Computed values

Zr3CoGe2 in Pnma, (100) surface, 5.3 Å film by HSE06 (remark: doubtful: it includes the strain energy of another functional's geometry) → surface energy per unit area 1.88 J m⁻²
(0001)-oriented In2Se surface in P63/mmc, No. 194, 5.6 Å slab by PET-OMat-S (machine-learned potential) → surface energy per unit area 0.15 J m⁻²
(010)-oriented Zn3SeTe2 surface in Cc, No. 9, 12.6 Å slab by GAM (remark: doubtful: it includes the strain energy of another functional's geometry) → surface energy per unit area 0.23 J m⁻²
(101)-oriented BaGd2PdO5 surface in P4/mbm, No. 127, 6.5 Å slab by SevenNet-0+D3(BJ) (machine-learned potential) → surface energy per unit area 1.33 J m⁻²
BaSc4Al5 in P4/mmm, (101) surface, 13.6 Å film by PET-MAD-S 1.6 (machine-learned potential) → surface energy per unit area 1.28 J m⁻²
(010)-oriented double perovskite LiLa2NbO6 surface, 11.5 Å slab by r2SCAN → surface energy per unit area 1.09 J m⁻²
(10-10)-oriented CaAg4ZnGa2 surface in R-3m, No. 166, 5.1 Å slab by HSE06 (remark: doubtful: it includes the strain energy of another functional's geometry) → surface energy per unit area 0.62 J m⁻²
(110)-oriented MgHfPt2Bi2 surface in I-42d, No. 122, 9.1 Å slab by PET-OMat-S (machine-learned potential) → surface energy per unit area 0.93 J m⁻²
(100)-oriented SrPtGa3 surface in Cmcm, No. 63, 12.6 Å slab by HSE06 (remark: doubtful: it includes the strain energy of another functional's geometry) → surface energy per unit area 1.16 J m⁻²
(110)-oriented HfAuCuIn surface in F-43m, No. 216, 6.9 Å slab by optB88-vdW (remark: doubtful: it includes the strain energy of another functional's geometry) → surface energy per unit area 1.31 J m⁻²
(100)-oriented Mg5Zn4 surface in I4/mmm, No. 139, 4.4 Å slab by HSEsol (remark: doubtful: it includes the strain energy of another functional's geometry) → surface energy per unit area 0.86 J m⁻²
(010)-oriented BaPt2InSn surface in P21/m, No. 11, 7.0 Å slab by HSE06 (remark: doubtful: it includes the strain energy of another functional's geometry) → surface energy per unit area 0.77 J m⁻²
(001)-oriented Pb2HgS3 surface in C2/m, No. 12, 12.0 Å slab by r2SCAN → surface energy per unit area 0.19 J m⁻²
(10-11)-oriented CaMg3 surface in P63/mmc, No. 194, 11.8 Å slab by r2SCAN+D4 (remark: doubtful: it includes the strain energy of another functional's geometry) → surface energy per unit area 0.72 J m⁻²
(110)-oriented MgHfPtPd surface in F-43m, No. 216, 9.1 Å slab by HISS (remark: doubtful: it includes the strain energy of another functional's geometry) → surface energy per unit area 1.50 J m⁻²
(010)-oriented NbCrTe5 surface in P21/m, No. 11, 9.6 Å slab by PBEsol → surface energy per unit area 0.75 J m⁻²
(110)-oriented Ba3Au surface in Cmcm, No. 63, 4.2 Å slab by HSE06 (remark: doubtful: it includes the strain energy of another functional's geometry) → surface energy per unit area 0.37 J m⁻²
(010)-oriented V5Ir surface in Cmmm, No. 65, 6.2 Å slab by PET-MAD-S 1.6 (machine-learned potential) → surface energy per unit area 3.26 J m⁻²
PdCu2Sn2 in P-6m2, (11-20) surface, 8.8 Å film by r2SCAN → surface energy per unit area 0.75 J m⁻²
(110)-oriented Zr3Ti2Zn surface in P4/mmm, No. 123, 6.4 Å slab by PET-MAD-S 1.6 (machine-learned potential) → surface energy per unit area 1.81 J m⁻²
(100)-oriented LaFeCN surface in P4/nmm, No. 129, 3.6 Å slab by HSE06 (remark: doubtful: it includes the strain energy of another functional's geometry) → surface energy per unit area 1.67 J m⁻²
(10-10)-oriented BaCaF2 surface in R-3m, No. 166, 5.0 Å slab by PBEsol → surface energy per unit area 0.51 J m⁻²
PtIn2 in Fm-3m, (311) surface, 7.7 Å film by N12 (remark: doubtful: it includes the strain energy of another functional's geometry) → surface energy per unit area 1.05 J m⁻²
(10-11)-oriented Co2CuSn4 surface in R-3m, No. 166, 10.5 Å slab by HSE03 (remark: doubtful: it includes the strain energy of another functional's geometry) → surface energy per unit area 1.07 J m⁻²
(10-10)-oriented SrPtAl2 surface in R-3m, No. 166, 9.9 Å slab by r2SCAN → surface energy per unit area 1.24 J m⁻²
(100)-oriented Mn2GaGe surface in I4mm, No. 107, 6.8 Å slab by MACE-MPA-0 (machine-learned potential) → surface energy per unit area 1.58 J m⁻²
(100)-oriented FeCoGa surface in I4mm, No. 107, 5.7 Å slab by BEEF-vdW (remark: doubtful: it includes the strain energy of another functional's geometry) → surface energy per unit area 1.82 J m⁻²
BaSr2Ca3 in P4/mmm, (110) surface, 9.7 Å film by PBEsol (remark: doubtful: the cells may differ in a second way, such as a distortion that only some of them made, so their differences needn't come from the stated change) → surface energy per unit area 0.44 J m⁻²
(110)-oriented ZrPtZn2 surface in F-43m, No. 216, 8.9 Å slab by r2SCAN → surface energy per unit area 1.51 J m⁻²
(10-10)-oriented PdAuSb2 surface in P-3m1, No. 164, 14.7 Å slab by MACE-MPA-0 (machine-learned potential) → surface energy per unit area 0.45 J m⁻²
(110)-oriented RhPdZnGa surface in P4mm, No. 99, 8.6 Å slab by r2SCAN+rVV10 → surface energy per unit area 1.68 J m⁻²
(11-20)-oriented PdNiAuIn2 surface in P3m1, No. 156, 8.7 Å slab by r2SCAN+rVV10 → surface energy per unit area 1.29 J m⁻²